Computed values

We ran optB88-vdW on IrCu in Pm-3m and found that its average volume per atom is 13.4 Å³/atom. When CuBeSe2 in I-42d is calculated with BEEF-vdW, the average volume per atom is 19.5 Å³/atom.